Calculated properties

ordered W0.5Mo0.5S2, two-dimensional crystal by PET-OMat-S+D3(BJ) (machine-learned potential) (remark: without LO-TO splitting) -> maximum zone-center phonon frequency (no LO-TO splitting) 455 cm^-1
Al3As2Sb in I-4m2 by PBE (remark: without LO-TO splitting) -> maximum zone-center phonon frequency (no LO-TO splitting) 358 cm^-1
RuTiCN in P3m1 by SevenNet-l3i5 (machine-learned potential) (remark: without LO-TO splitting) -> maximum zone-center phonon frequency (no LO-TO splitting) 624 cm^-1
Mg2ZnO3 in P-3m1 by PBE+D3 (remark: doubtful; without LO-TO splitting) -> maximum zone-center phonon frequency (no LO-TO splitting) 611 cm^-1